Calculations on Cs₂HgTe₄ (space group I4̄2d, tetragonal) with r2SCAN+rVV10 yield a heat of formation of -0.7 eV/atom.

Calculations on ordered Na₀.₅Li₀.₅TaO₃ (space group P3̄1m, trigonal) with r2SCAN yield a heat of formation of -2.8 eV/atom.

Calculations on La2MnSiF4 (space group P4/nmm) with r2SCAN+U yield a heat of formation of -3.1 eV/atom.

With r2SCAN, we obtain for MgFeH₄ (space group Cmcm, orthorhombic) a heat of formation of -0.1 eV/atom.

With PBE, we obtain for Ca₉Ag (space group Cmcm, orthorhombic) a heat of formation of -0.1 eV/atom.

With r2SCAN, we obtain for Gd-124 (Ba₂GdCu₄O₈) a heat of formation of -1.9 eV/atom.

Calculations on Li2CoGeS4 (space group Pc) with r2SCAN yield a heat of formation of -0.9 eV/atom.

Calculations on CaHgO2 (space group R-3m) with r2SCAN yield a heat of formation of -1.9 eV/atom.

With PBE, we obtain for CaVF₅ (space group C2/c, monoclinic) a heat of formation of -3.3 eV/atom.

Calculations on Li₃AlS₃ (space group Cmc2₁, orthorhombic) with r2SCAN+rVV10 yield a heat of formation of -1.4 eV/atom.

Calculations on Rb₂VO₃ (space group P2₁/m, monoclinic) with r2SCAN+U yield a heat of formation of -2.2 eV/atom.

Calculations on La₂GaGe₂ (space group Amm2, orthorhombic) with r2SCAN yield a heat of formation of -0.9 eV/atom.